Computed values

## SiO2 on biaxially strained Si0.75Ge0.25(110) (in-plane lattice constant of Si), Si dangling bond (backed by three Si, a centre of the Pb family) with added Cl near the interface, d_int = 0.8 Å (in Si0.75Ge0.25, from interface #2)
r2SCAN meta-GGA results
remark: one site in one model; the site was built around H, so may be tight; a lower structure may be missing; not checked against measurements
detachment energy of chlorine as a free atom, with the charge state staying at 0: 3.05 eV
energy released on binding a free Cl atom when EF lies at the top of the Si0.75Ge0.25 valence band: 3.05 eV
E_bind(Cl) (isolated-atom reference, exothermic positive, EF at midgap of Si0.75Ge0.25): 3.05 eV
chlorine binding energy referenced to the isolated atom in the n-type limit (Fermi energy at the CBM of Si0.75Ge0.25, positive if favorable): 3.05 eV

## complex of chlorine with a Si dangling bond (back-bonded to 2 Si + 1 O) in the near-interface region of HfSiO4 on Si(001), at a depth of 0.6 Å in Si, measured from interface 2 between its lower (001) face and HfSiO4
HSE06 hybrid DFT results
remark: one site in one model; the site was built around H, so may be tight; a lower structure may be missing; not checked against measurements
detachment energy of chlorine as a free atom, with the charge state staying at 0: 3.62 eV
Eb vs. free Cl atom (EF = EV of Si, positive if bound): 3.25 eV
binding energy Eb with respect to a free Cl atom (EF at Si mid-gap, Eb > 0 if bound): 3.62 eV
Cl detachment energy to a free atom (electron chemical potential at the Si conduction band bottom, positive if bound): 3.62 eV

## O vacancy with added Cl near the SiO2/Si3N4 interface, 0.2 Å into the a-Si3N4 from interface 1
HISS results
remark: one site in one model; the carrier is trapped on other atoms nearby; the defect moves or rebonds away from this site; not checked against measurements
detachment energy of chlorine as a free atom, with the charge state staying at -1: 3.19 eV
Eb(Cl) at EF = EC of a-Si3N4 (vs. free Cl atom, Eb > 0 means bound): 3.19 eV

## V_N–Cl complex near the SiO2/GaN(1-100) interface, d_int = 0.5 Å (in GaN, from interface #1)
HISS results
remark: one site in one model; includes a wider rearrangement of the stack; the carrier is trapped on other atoms nearby; its depth differs with its charge; not checked against measurements
detachment energy of chlorine as a free atom, with the charge state staying at 0: 2.92 eV